Q: What does AM05 give for V substituting for Ti in anatase TiO2 (space group I41/amd) (under +0.75% of biaxial strain in the (001) plane, 10% V)?
A: The total magnetization of the cell is 0.965 μB and the maximum site-projected spin moment is 0.604 μB.

Task: estimate the AM05 result for neutral interstitial lithium in CaIn<sub>2</sub>As<sub>2</sub> (calcium indium arsenide) (space group P6<sub>3</sub>/mmc) (30-atom cell) (remark: doubtful).
Answer: total magnetization of the cell 0.007 μB and maximum site-projected spin moment 0.000 μB

Task: estimate the DFT (PBE) result for magnesium substituting for aluminum (site 3 of 3) in GaAl<sub>5</sub>N<sub>6</sub> (gallium aluminum nitride) (space group R3) (1 in 20).
Answer: total magnetization of the cell 0.919 μB and maximum site-projected spin moment 0.082 μB

Task: estimate the PBEsol+D3(BJ) result for Sn substituting for In in InAl3O6 (space group R3) (1 in 4).
Answer: total magnetization of the cell 0.926 μB and maximum site-projected spin moment 0.247 μB

Q: What does HSEsol give for a neutral Na interstitial in NaBaBi (space group P31m) (27-atom cell) (remark: doubtful)?
A: The total magnetization of the cell is 1 μB.

Q: What does DFT (PBE) give for a neutral aluminum vacancy (site 2 of 5) in Al<sub>5</sub>P<sub>2</sub>As<sub>3</sub> (space group Cm) (30-atom cell)?
A: The total magnetization of the cell is 0.995 μB and the maximum site-projected spin moment is 0.140 μB.

Q: What does DFT (r2SCAN) give for Sb substituting for Pb (site 3 of 3) in Pb6SeTe5 (space group P-3m1) (1 in 18) (remark: doubtful: the moment doesn't fit the electron count, so bands are partly filled on this k-mesh)?
A: The total magnetization of the cell is 0.590 μB and the maximum site-projected spin moment is 0.087 μB.

Q: What does DFT (PBEsol) give for Al substituting for Pb (8-fold site) in α-Pb3V2O8 (space group C2) (1 in 6)?
A: The total magnetization of the cell is 1 μB and the maximum site-projected spin moment is 0.322 μB.

Task: estimate the r²SCAN+D3(BJ) result for a neutral Sr vacancy (10-fold site) in α-Sr3P2O8 (space group R-3m) (52-atom cell).
Answer: total magnetization of the cell 2 μB and maximum site-projected spin moment 0.200 μB

Q: What does PBEsol0 give for nitrogen substituting for oxygen in zinc monoxide (ZnO) (25% N) (remark: doubtful)?
A: The total magnetization of the cell is 0.320 μB and the maximum site-projected spin moment is 0.187 μB.

Task: estimate the DFT (PBEsol) result for a neutral Pd vacancy in K2PdCl4 (space group P4/mmm) (under +0.75% of biaxial strain in the (001) plane, 28-atom cell).
Answer: total magnetization of the cell 2 μB and maximum site-projected spin moment 0.242 μB

Task: estimate the DFT (PBEsol) result for a neutral barium vacancy in tetragonal barium metatitanate (30-atom cell) (remark: doubtful).
Answer: total magnetization of the cell 0.437 μB and maximum site-projected spin moment 0.056 μB

Q: What does DFT (r2SCAN) give for a neutral boron vacancy in BaInBO<sub>3</sub>F<sub>2</sub> (space group P-62c) (48-atom cell)?
A: The total magnetization of the cell is 3 μB and the maximum site-projected spin moment is 0.694 μB.

Q: What does DFT (LDA) give for gallium substituting for platinum (next to 6 Cu and 6 Pt) in intermetallic IrPt<sub>2</sub>Cu<sub>3</sub> (space group P3m1) (25% Ga) (remark: doubtful)?
A: The total magnetization of the cell is 0.000 μB.

Task: estimate the SCAN result for a neutral zinc vacancy in Mg<sub>2</sub>ZnO<sub>3</sub> (magnesium zinc oxide) (space group Immm) (under +1.5% of biaxial strain in the (001) plane ({110} on the underlying cubic axes), 30-atom cell).
Answer: total magnetization of the cell 2 μB and maximum site-projected spin moment 0.185 μB

Q: What does PBE+D3 give for Cl substituting for O (site 3 of 3) in Mg4ZnO5 (space group R-3m) (1 in 20) (remark: doubtful)?
A: The total magnetization of the cell is 0.123 μB and the maximum site-projected spin moment is 0.020 μB.

Q: What does DFT (LDA) give for phosphorus substituting for sulfur (next to 3 Mo) in WMoS<sub>4</sub> (tungsten molybdenum sulfide) (space group P-6m2) (25% P) (remark: doubtful)?
A: The total magnetization of the cell is 0.099 μB and the maximum site-projected spin moment is 0.062 μB.

Q: What does DFT (r2SCAN) give for a neutral Mn vacancy in layered Li2MnO3 (space group C2/m) (36-atom cell) (remark: doubtful: the moment doesn't fit the electron count, so bands are partly filled on this k-mesh)?
A: The total magnetization of the cell is 0.793 μB and the maximum site-projected spin moment is 2.420 μB.

Task: estimate the DFT (PBE) result for a neutral aluminum vacancy (6-fold site) in Sc<sub>2</sub>InAl<sub>2</sub>N<sub>5</sub> (scandium indium aluminum nitride) (space group Cm) (30-atom cell) (remark: doubtful).
Answer: total magnetization of the cell 0.327 μB and maximum site-projected spin moment 0.039 μB

Task: estimate the DFT (PBE) result for Au substituting for Mn in Rb2MnS2 (space group Ibam) (1 in 6) (remark: not the ground state).
Answer: total magnetization of the cell 24 μB and maximum site-projected spin moment 3.980 μB

Q: What does DFT (PBE) give for As substituting for Se in a sheet of GaSe (12.5% As)?
A: The total magnetization of the cell is 0.999 μB and the maximum site-projected spin moment is 0.145 μB.

Task: estimate the DFT (PBEsol) result for a neutral zirconium vacancy (4-fold site) in Zr<sub>3</sub>GeO<sub>8</sub> (space group I-42m) (24-atom cell).
Answer: total magnetization of the cell 4 μB and maximum site-projected spin moment 0.411 μB

Q: What does DFT (PBE) give for nitrogen substituting for oxygen in Na<sub>2</sub>MgC<sub>2</sub>O<sub>6</sub> (space group R-3) (1 in 24)?
A: The total magnetization of the cell is 1 μB and the maximum site-projected spin moment is 0.342 μB.

Task: estimate the DFT (PBE) result for a neutral In-on-Sb antisite in In2Al2As3Sb (space group R3m) (32-atom cell).
Answer: total magnetization of the cell 0.000 μB and maximum site-projected spin moment 0.000 μB

Q: What does AM05 give for a neutral arsenic vacancy in LiBeAs (lithium beryllium arsenide) (space group P4/nmm) (48-atom cell) (remark: doubtful)?
A: The total magnetization of the cell is 0.099 μB and the maximum site-projected spin moment is 0.017 μB.

Task: estimate the DFT (PBE) result for a neutral lithium vacancy in Li<sub>2</sub>CdMn<sub>3</sub>O<sub>8</sub> (lithium cadmium manganese oxide) (space group R-3m) (28-atom cell).
Answer: total magnetization of the cell 17 μB and maximum site-projected spin moment 2.460 μB

Task: estimate the DFT (r2SCAN) result for a neutral Br vacancy (site 2 of 4) in HfZrBr8 (space group P2) (30-atom cell).
Answer: total magnetization of the cell 1 μB and maximum site-projected spin moment 0.358 μB

Q: What does DFT (PBE) give for a neutral strontium vacancy in SrCaSi (strontium calcium silicide) (space group Pnma) (24-atom cell) (remark: doubtful: the moment doesn't fit the electron count, so bands are partly filled on this k-mesh)?
A: The total magnetization of the cell is 1.568 μB and the maximum site-projected spin moment is 0.395 μB.

Q: What does PBE+D3(BJ) give for a neutral Cl vacancy (site 3 of 3) in Mg2Cl3Br (space group P3m1) (24-atom cell)?
A: The total magnetization of the cell is 1.005 μB and the maximum site-projected spin moment is 0.033 μB.

Task: estimate the DFT (PBEsol) result for vanadium substituting for molybdenum in dirubidium molybdate (Rb<sub>2</sub>MoO<sub>4</sub>) (space group P-1) (1 in 4).
Answer: total magnetization of the cell 1 μB and maximum site-projected spin moment 0.278 μB

Q: What does hybrid DFT (HSE06) give for neutral interstitial cesium in CsCl-type caesium iodide (32-atom cell) (remark: doubtful)?
A: The total magnetization of the cell is 1 μB.

Task: estimate the vdW-DF-cx result for neutral antisite calcium on the platinum sublattice in CaPtO<sub>3</sub> (calcium platinum oxide) (space group Cmcm) (30-atom cell).
Answer: total magnetization of the cell 1.981 μB and maximum site-projected spin moment 0.257 μB